First-principles data

Crystal & Symmetry & Case & Method & Remark & Result & measured \\
\hline
orthorhombic Mo1 Pd3 & Pmm2, orthorhombic & - & DFT (r2SCAN) & - & unit-cell parameter a 2.737 angstrom; lattice parameter b 4.488 angstrom; lattice constant c 4.851 angstrom; density 11.57 g/cc; mean distance to the closest neighbouring atom 2.698 angstrom & - \\
monoclinic Sc2 Se1 Te2 & Cc, monoclinic & - & evGW0@r²SCAN & - & theoretical lowest direct band-gap energy E_dir 1.877 eV & - \\
cubic Cu7 Si1 & Fm-3m, cubic & - & DFT-LDA & - & V/N 11.0 Å^3/atom & - \\
CuIn4AlSe8 & P-42m & - & DFT (PBEsol) & - & elastic constant C33 47.32 GPa; elastic constant C44 24.97 GPa; VRH Poisson's ratio 0.272; longitudinal acoustic velocity (polycrystalline average) 3.290 km/s; speed of sound (shear waves, polycrystal) 1.841 km/s; Θ_D (elastic) 204.5 K & - \\
Sr2GeAl7 & P-4m2 & - & DFT (r2SCAN) & - & N(E) within ~0.2 eV of E_F 0.239 states/eV per atom & - \\
tetragonal Ag3 La4 Pd1 & P4/mmm, tetragonal & - & DFT (PBEsol) & - & E_f -0.34 eV/atom & - \\
trigonal Bi1 In6 P3 Sb2 & P3m1, trigonal & - & DFT (PBEsol) & - & elastic constant C44 18.73 GPa; VRH Poisson's ratio 0.311; longitudinal acoustic velocity (polycrystalline average) 3.716 km/s; speed of sound (shear waves, polycrystal) 1.946 km/s; Θ_D (elastic) 207.8 K & - \\
tetragonal ordered MgS0.8Te0.2 & I-4m2, tetragonal & under biaxial strain of -2% in the (001) plane & DFT (r2SCAN) & - & static dielectric constant 6.6 & - \\
AuAlTe2 & R-3m & - & HSE03+SOC & - & theoretical energy gap 0.71 eV & - \\
rhombohedral LaAlO3 & R-3c & +1.6% biaxial strain in the (10-10) plane & DFT (r2SCAN) & - & elastic strain energy 5.638 meV per atom; average in-plane stress (tensile positive) 5.931 GPa & - \\
monoclinic Al1 As4 B3 & Cm, monoclinic & - & DFT (r2SCAN) & - & V/N 15.9 Å^3/atom & - \\
trigonal Lu2 O2 Se1 & P-3m1, trigonal & - & PET-MAD-S 1.6 (machine-learned potential) & - & V/N 16.2 Å^3/atom & - \\
cubic Pd7 Ti1 & Fm-3m, cubic & under biaxial strain of +3% in the (001) plane & PET-OMat-S (machine-learned potential) & without LO-TO splitting & highest optical phonon frequency at Γ 215 1/cm & - \\
tetragonal Ca1 Pd2 Zn2 & I4/mmm, tetragonal & - & OFR2 & - & V/N 18.3 Å^3/atom & - \\
orthorhombic Co1 Ti3 & Immm, orthorhombic & - & r²SCAN-L & - & N(E) within ~0.2 eV of E_F 1.187 states/eV per atom; average v_F 2.376 10⁵ m/s & - \\
tetragonal Al2 N3 Sc1 & I-4m2, tetragonal & - & PET-OMAD-S (machine-learned potential) & - & V/N 11.6 Å^3/atom & - \\
VTi3Si2Ge2 & Pmmm & - & DFT (r2SCAN) & - & V/N 14.8 Å^3/atom & - \\
monoclinic Na2 Se3 Zr1 & C2/m, monoclinic & - & DFT (r2SCAN) & - & static dielectric constant 19.8 & - \\
hexagonal Ge1 Ni6 Si2 & P-6, hexagonal & fixed Pd6GeSi2 cell & hybrid DFT (HSE06) & - & theoretical energy gap 0.00 eV & - \\
monoclinic Hf2 N6 Ti3 Zr1 & C2/m, monoclinic & - & PET-OMat-S (machine-learned potential) & - & E_f -1.77 eV/atom & - \\
monoclinic Mg2 N4 Ta1 Zr1 & P2/m, monoclinic & - & DFT (r2SCAN) & - & mean distance between the zirconium site and the 6 closest atoms 2.217 angstrom & - \\
orthorhombic Al1 As2 In2 N1 & Imm2, orthorhombic & - & DFT (r2SCAN) & - & N(E) within ~0.2 eV of E_F 0.051 states/eV per atom & - \\
cubic C1 Si1 Zr3 & Pm-3m, cubic & - & BEEF-vdW & - & E_f -0.46 eV/atom & - \\
tetragonal Cd1 H1 Na2 Sb1 & P4/mmm, tetragonal & - & hybrid DFT (HSE06) & - & N(E) within ~0.2 eV of E_F 0.110 states/eV per atom & - \\
LiRh2Si & Fm-3m & - & DFT (PBEsol) & - & lowest optical-branch frequency at the BZ center (negative for an imaginary mode) 228.3 1/cm & - \\
tetradymite-type Sb2SeTe2 & - & [1-100]–[0001] shear strain: +6.75% & optPBE-vdW & - & lowest optical-branch frequency at the BZ center (negative for an imaginary mode) 40.49 1/cm & - \\
MgCdSnS3 & P3m1 & - & PET-OMat-S (machine-learned potential) & - & V/N 21.3 Å^3/atom & - \\
orthorhombic ordered Ga0.25Al0.75As & Pmm2, orthorhombic & - & hybrid DFT (HSE06) & - & theoretical energy gap 2.09 eV & Ga0.25Al0.75As (alloy, F-43m): band gap 2.0 eV (300 K, indirect, Schottky barrier photoresponse) \\
trigonal Al1 In5 P6 & P3m1, trigonal & - & PET-MAD-S 1.6 (machine-learned potential) & - & elastic constant C44 27.39 GPa; VRH Poisson's ratio 0.291; Vickers hardness (empirical model) 4.936 GPa; longitudinal acoustic velocity (polycrystalline average) 5.029 km/s; speed of sound (shear waves, polycrystal) 2.730 km/s; Θ_D (elastic) 310.8 K & - \\
tetragonal Ga1 O4 P1 & I-4, tetragonal & - & PET-OMAD-S (machine-learned potential) & without LO-TO splitting & highest optical phonon frequency at Γ 1032 1/cm & - \\
trigonal Ba2 Ni1 O6 Pd1 & P-3m1, trigonal & - & DFT (r2SCAN) & - & density 6.318 g/cc; mean distance to the closest neighbouring atom 2.085 angstrom; unit-cell parameter a 5.678 angstrom; lattice constant c 5.043 angstrom; average distance d_avg from Ni to the 6 nearest atoms 1.879 angstrom; average distance d_avg from Pd to the 6 nearest atoms 2.003 angstrom & - \\
hexagonal C1 Sb1 Zr2 & P6_3/mmc, hexagonal & - & MS1 & - & V/N 17.8 Å^3/atom & - \\